| formula | functional | remark | result |
|---|---|---|---|
| bilayer AgAlP2Se6 | r2SCAN+rVV10 | - | normal traction–separation stiffness 47.9 GPa/nm; shear stiffness 10.4 GPa/nm; interlayer gap between outermost atomic planes 3.35 Å |
| orthorhombic Cs2P3(001)/cubic RbAu(110) stack | r2SCAN+rVV10 with HSE06 band edges | - | VBO (Cs2P3 − RbAu) 0.141 eV; CBO (Cs2P3 − RbAu) 1.35 eV |
| Ag(111) coating on Mg-terminated KMgF3(001) (cubic perovskite type) | r2SCAN+rVV10 with HSE06 band edges | - | electron barrier height 4.78 eV |
| rock-salt NbN(100) on a trirutile MgSb2O6(100) substrate | r2SCAN+rVV10 | - | minimum atom–atom distance between film and substrate 1.75 Å; interfacial dipole -2.85 eV |
| trigonal BaMg2As2(0001) covered by cubic Ca(111) | r2SCAN+rVV10 with HSE06 band edges | this method failed a lab check: a barrier's change between two metals on one substrate | electron barrier height 0.207 eV; hole barrier height 1.37 eV |
| rhombohedral ZrCl2(0001) on a cubic BaS(100) substrate | r2SCAN+rVV10 | - | W_sep 0.262 J m-2; minimum atom–atom distance between film and substrate 3.48 Å; interfacial dipole -0.0262 eV |
| rhombohedral MgPdF6(01-12)/cubic HfO2(110) stack | r2SCAN+rVV10 with HSE06 band edges | - | VBO (MgPdF6 − HfO2) -2.76 eV; CBO (MgPdF6 − HfO2) -3.96 eV |
| rhombohedral Ca2AsI(10-14)/tetragonal CdZnTe2(100) [zincblende (110)] stack, coincidence cell 2 | r2SCAN+rVV10 with HSE06 band edges | - | VBO (Ca2AsI − CdZnTe2) 0.122 eV; CBO (Ca2AsI − CdZnTe2) 0.697 eV |
| 2D heterostructure ZrS3/In2Se3-tet | r2SCAN+rVV10 with HSE06 band edges | this method failed a lab check: barrier for holes | VBO (In2Se3-tet − ZrS3) 1.11 eV |
| tetragonal TiAl(101) on a monoclinic Ag2SiS3(001) substrate | r2SCAN+rVV10 | - | minimum atom–atom distance between film and substrate 2.29 Å; interfacial dipole 0.193 eV |
| Pmn21 WTe2(001) on P4/nmm SrHCl(001) | r2SCAN+rVV10 | - | minimum atom–atom distance between film and substrate 3.48 Å; interfacial dipole -0.0675 eV |
| cuprite Cu2O(111)/orthorhombic Zn2SnO4(101) [spinel (111)] stack, coincidence cell 2 | r2SCAN+rVV10 with HSE06 band edges | - | VBO (Cu2O − Zn2SnO4) 1.77 eV; CBO (Cu2O − Zn2SnO4) 0.910 eV |
| R-3m KLaO2(0001) on Fm-3m CaF2(111) | r2SCAN+rVV10 with HSE06 band edges | - | VBO (KLaO2 − CaF2) 6.51 eV; CBO (KLaO2 − CaF2) 2.14 eV |
| interface between Sb and Ga2AsP(001) | DFT (r2SCAN) | - | interfacial energy per unit area (γ_int) 0.683 J m-2 |
| cubic NiAl(110) on a cubic KBr(110) substrate, coincidence cell 3 | r2SCAN+rVV10 | this method failed a lab check: work of separation | W_sep 0.330 J m-2 |
| PdSi on In2AsP(110) | r2SCAN with HSE06 band edges | this method failed a lab check: a barrier's change between two contacts on one III–V crystal; this method failed a lab check: a barrier's change between two nitrides or other such compounds on Si or Ge | electron barrier height 0.00333 eV; hole barrier height 0.747 eV |